DFT results

MnPbK2I6 [R-3] was studied in r2SCAN+U+rVV10, where its net moment equals 0.0 μB per atom.
Within DFT-r2SCAN, InRuZr6 [R-3] is found to have a bulk modulus of 97 GPa.
Ir3BaSi2 [P6/mmm] was studied in DFT-r2SCAN, where its reflectance (450 nm) equals 53 %, its reflectance (550 nm) equals 59 %, its reflectance (633 nm) equals 61 % and its reflectance (650 nm) equals 61 %.
Ag2CuHF6 [Pmn21] was studied in r2SCAN+U, where its net moment equals 0.0 μB per atom.
Ga6ScY [P4/mmm] was studied in DFT-r2SCAN, where its electrons per atom (filled shells, Ga 4p) equals 2.0 and its band centre from the Fermi level (filled shells, Ga 4p) equals -3.55 eV.
Within r2SCAN+rVV10, GdCCl [C2/m] is found to have a mean Bader charge (Gd) of 1.84 e, a mean Bader charge (C) of -1.09 e and a mean Bader charge (Cl) of -0.75 e.
Within DFT-r2SCAN, Cr2La2C3 [C2/m] is found to have a nearest neighbours (Cr–C) of 1.88 Å and a nearest neighbours (La–C) of 2.63 Å.
Within DFT-r2SCAN, CuLaBaS3 [Pnma] is found to have a shear modulus of 34.9 GPa, a Young's modulus of 88.9 GPa, a Poisson ratio of 0.27, a density of 5.07 g/cm³, a hydrostatic bulk modulus of 65.4 GPa and a universal anisotropy index of 0.20.